{"formula": "(210)-oriented KPS4Sr surface", "sg": "Pnma, orthorhombic", "case": "outermost layer K, subsurface S, from the bulk band edges", "xc": "r²SCAN+rVV10", "ionization potential [eV]": 5.2}
{"formula": "titanite (calcium titanosilicate)", "sg": "C2/c, monoclinic", "case": "(110) surface, outermost layer O, subsurface CaSiO, from the bulk band edges", "xc": "DFT (r2SCAN)", "ionization potential [eV]": 8.0}
{"formula": "(20-1)-oriented Ag3CsSe2 surface", "sg": "C2/m, monoclinic", "case": "outermost layer Ag, subsurface AgSe, from the bulk band edges", "xc": "r²SCAN+rVV10", "ionization potential [eV]": 4.3}
{"formula": "SnTe (stannous telluride)", "sg": "Pnma, orthorhombic", "case": "(101) surface, outermost layer Sn, subsurface Sn, from the bulk band edges", "xc": "hybrid DFT (HSE06)", "ionization potential [eV]": 4.4}
{"formula": "(110)-oriented AgGaSSe surface", "sg": "Cc, monoclinic", "case": "outermost layer Se, subsurface Ga, from the bulk band edges", "xc": "hybrid DFT (HSE06)", "ionization potential [eV]": 6.2}
{"formula": "(311)-oriented Cu2O4Zn surface", "sg": "Fd-3m, cubic", "case": "outermost layer 2 O (out of 3 O), subsurface O, from the bulk band edges", "xc": "hybrid DFT (HSE06)", "ionization potential [eV]": 6.7}
{"formula": "(0001)-oriented Mo3S2Se4 surface", "sg": "P3m1, trigonal", "case": "outermost layer Se, subsurface Mo, Se and S, from the bulk band edges", "xc": "r²SCAN+rVV10", "ionization potential [eV]": 5.4}
{"formula": "(001)-oriented MoNa2O8PY surface", "sg": "Ibca, orthorhombic", "case": "outermost layer 2 O, subsurface Mo, from the bulk band edges", "xc": "DFT (r2SCAN)", "ionization potential [eV]": 7.9}
{"formula": "BaSr3Zr4O12", "sg": "Pm", "case": "(010) surface, ending in 2 O over 2 Zr, from the bulk band edges", "xc": "DFT (r2SCAN)", "ionization potential [eV]": 5.8}
{"formula": "(001)-oriented Ba2InSn surface", "sg": "P2_1/m, monoclinic", "case": "outermost layer Ba, subsurface In, from the bulk band edges", "xc": "DFT (r2SCAN)", "ionization potential [eV]": 1.9}
{"formula": "GaAlSb2", "sg": "R3m", "case": "(11-20) surface, ending in GaAlSb2 over GaAlSb2, from the bulk band edges", "xc": "hybrid DFT (HSE06)", "ionization potential [eV]": 5.0}
{"formula": "Pb3SnTe4", "sg": "P4/mmm", "case": "(111) surface, ending in PbTe over PbTe and SnTe, from the bulk band edges", "xc": "r²SCAN+rVV10", "ionization potential [eV]": 4.2}
{"formula": "(120)-oriented Ba(OH)2·H2O surface", "sg": "Pmc2_1, orthorhombic", "case": "outermost layer H, subsurface H and Ba, from the bulk band edges", "xc": "hybrid DFT (HSE06)", "ionization potential [eV]": 6.0}
{"formula": "(10-1)-oriented Bi2Ca2O2S3 surface", "sg": "C2/m, monoclinic", "case": "outermost layer Ca, subsurface O, from the bulk band edges", "xc": "DFT (r2SCAN)", "ionization potential [eV]": 4.4}
{"formula": "(010)-oriented C3Na3O9Y surface", "sg": "Ama2, orthorhombic", "case": "outermost layer 2 O, subsurface 2 O and 2 O, from the bulk band edges", "xc": "hybrid DFT (HSE06)", "ionization potential [eV]": 8.2}
{"formula": "(010)-oriented B3BeNaO6 surface", "sg": "Pna2_1, orthorhombic", "case": "outermost layer O, subsurface Be, from the bulk band edges", "xc": "DFT (r2SCAN)", "ionization potential [eV]": 7.7}
{"formula": "La5Gd3O12", "sg": "P1", "case": "(001) surface, ending in LaO2 over O and 2 La, from the bulk band edges", "xc": "DFT (r2SCAN)", "ionization potential [eV]": 4.2}
{"formula": "Sn3GeO8", "sg": "Immm", "case": "(011) surface, ending in 2 O over 2 Sn, from the bulk band edges", "xc": "hybrid DFT (HSE06)", "ionization potential [eV]": 9.3}
{"formula": "(001)-oriented scheelite-type calcium selenate surface", "case": "outermost layer 2 O, subsurface CaSe, from the bulk band edges", "xc": "DFT (r2SCAN)", "ionization potential [eV]": 8.1}
{"formula": "(311)-oriented O4TiV2 surface", "sg": "Fd-3m, cubic", "case": "outermost layer V, subsurface 4 O, from the bulk band edges", "xc": "hybrid DFT (HSE06)", "ionization potential [eV]": 4.0}
{"formula": "(010)-oriented LaP3Si surface", "sg": "P2_1/c, monoclinic", "case": "outermost layer P, subsurface La, from the bulk band edges", "xc": "hybrid DFT (HSE06)", "ionization potential [eV]": 4.1}
{"formula": "(010)-oriented Ba5Mo2O10 surface", "sg": "Cc, monoclinic", "case": "outermost layer a half-occupied layer of Ba4O2, subsurface O, from the bulk band edges", "xc": "hybrid DFT (HSE06)", "ionization potential [eV]": 2.9}
{"formula": "(0001)-oriented GaN5Sr6 surface", "sg": "P6_3/mcm, hexagonal", "case": "outermost layer a half-occupied layer of Sr, subsurface GaN3, from the bulk band edges", "xc": "DFT (r2SCAN)", "remark": "The ionisation energy lies outside the usual range, so it may be wrong", "ionization potential [eV]": 1.4}
{"formula": "(100)-oriented SeTeZn2 surface", "sg": "P-4m2, tetragonal", "case": "outermost layer ZnSe, subsurface ZnTe, from the bulk band edges", "xc": "hybrid DFT (HSE06)", "ionization potential [eV]": 5.8}